Calculated properties

Formula	Case	Functional	Remark	Result
1L CuBiP2S6 (CuInP2S6 prototype)	in a form with no polar shift, on the polar form's lattice	LDA	not checked against measurements	energy relative to the polar form 198.11 meV per 10-atom cell
1L AgScP2Se6 (CuInP2S6 prototype)	in a form with no polar shift, on the polar form's lattice	r²SCAN	not checked against measurements; it has no polar well	energy relative to the polar form -0.03 meV per 10-atom cell
1L CuLaP2S6 (CuInP2S6 prototype)	in a form with no polar shift, on the polar form's lattice	LDA	not checked against measurements	energy relative to the polar form 273.67 meV per 10-atom cell
1L AgLaP2Se6 (CuInP2S6 prototype)	in a form with no polar shift, on the polar form's lattice	r2SCAN+rVV10	not checked against measurements	energy relative to the polar form 110.17 meV per 10-atom cell
1L CuBiP2Se6 (CuInP2S6 prototype)	lowest form kept from a search in a 2×1 cell, on the polar form's lattice, space group P21	r2SCAN+rVV10	not checked against measurements; only roughly relaxed, and may have returned to the polar or another known form	energy relative to the polar form -36 meV per 10-atom cell; magnitude of the electrostatic potential step across it 0.00 V; thickness between its outer atomic planes 3.96 Å